Calculated properties

Task: estimate the DFT (PBEsol) result for MgZn3S2Se2 (space group Pm).
Answer: density 4.247 g/cm³, mean distance to the nearest neighbour 2.366 Å, lattice constant a 5.580 Å, lattice constant b 3.940 Å, lattice constant c 7.868 Å and β of the conventional cell 90.07 °

Task: estimate the HSE06 hybrid DFT result for an In-for-Au substitution (site 6 of 7) in Au13Cu2 (space group P-1) (1 out of 26).
Answer: substitution energy -0.62 eV

Task: estimate the DFT-LDA result for a film, in (001) orientation, of silver monochloride (around 8 Å in thickness).
Answer: ionization potential 5.53 eV

Q: What does r2SCAN meta-GGA give for ZnInPS (space group R3m)?
A: The hole mass (harmonic mean over directions) is 0.251 m_e.

Task: estimate the r2SCAN meta-GGA result for Cr8Ru (space group I4/mmm).
Answer: formation energy 0.27 eV/atom

Task: estimate the DFT (PBEsol) result for the (010) surface of Zr3Ti2N5 (space group Immm) (8.9 Å film).
Answer: surface energy 1.53 J/m2

Q: What does TM give for an In-for-B substitution (next to 1 F and 3 O) in BiB2O4F (space group P3_2) (1 out of 6) (remark: doubtful: it includes the strain energy of another functional's geometry)?
A: The substitution energy is 3.52 eV.

Task: estimate the r2SCAN meta-GGA result for RbK2Tl3I6 (space group C2/m).
Answer: volume 45.4 Å³/atom